HfPtS6Sn [P3m1, No. 156]
functional: PBEsol
reciprocal of the direction-averaged inverse hole effective mass: 1.227 m_0

Ga4N3P [Pm, No. 6]
functional: PBEsol+D3(BJ)
remark: doubtful: it includes the strain energy of another functional's geometry
formation energy per atom: -0.4 eV per atom

KAgZn3O4 [Cm]
functional: r2SCAN+D4
average electron effective mass: 0.26 m_0

F6LiV [C2/m, No. 12], uniaxial [001] strain of +2.4%, laterally clamped
functional: PET-OMAD-S (machine-learned potential)
E_strained − E_unstrained: 0.669 meV/atom
axial stress under uniaxial loading (tensile positive): 0.691 GPa

H6Li3NaRb2 [C2, No. 5]
functional: r²SCAN
calculated density: 2.110 g/cc
avg. NN distance rNN: 2.149 Å
unit-cell parameter a: 5.757 Å
b-axis length: 10.49 Å
lattice parameter c: 5.758 Å
conventional-cell β: 92.31 degrees

HfPt2Se8Sn [P2/m, No. 10], ε_[100] = +2.4%, uniaxial
functional: r2SCAN+D3(BJ)
lowest Γ-point phonon frequency excluding acoustic modes (imaginary reported as negative): -54.71 cm^-1

InLuSe2 [R3m, No. 160], biaxially strained by +1% in the (0001) plane
functional: HISS
calculated minimum vertical band gap: 2.351 eV
E_strained − E_unstrained: 1.419 meV/atom
mean biaxial stress (tension positive): 0.810 GPa

CaGaMgZn2 [I-4m2, No. 119]
functional: SG4
N(E) within ~0.2 eV of EF: 0.471 states/eV per atom

Rb2ZrClI3Br2 [Cm], +2% uniaxial strain along [001]
functional: PBEsol
remark: without LO-TO splitting
highest-frequency Γ mode without LO–TO splitting: 296 cm^-1

Al2BrClSe2 [Cm, No. 8]
functional: r2SCAN+D3(BJ)
reciprocal of the direction-averaged inverse hole effective mass: 1.398 m_0

Pb4SSr2Te5 [C2/m, No. 12]
functional: r²SCAN
average electron effective mass: 0.21 m_0

Bi4GeMg2Si [I-4, No. 82]
functional: PBEsol
lowest Γ-point phonon frequency excluding acoustic modes (imaginary reported as negative): 16.38 cm^-1